Task: estimate the HSE06 result for Al_Ga accompanied by added F near the interface of an a-SiO₂ layer on a-InGaZnO₄ (model #2) (depth in a-InGaZnO₄ = 6.4 Å, relative to interface 1) (remark: one site in one model; includes a wider rearrangement of the stack; an unsure charge correction; its depth differs with its charge; not checked against measurements).
Answer: Eb(F) referenced to F interstitial 7.0 Å inside a-InGaZnO₄, bound > 0, EF = EV of a-InGaZnO₄ 1.27 eV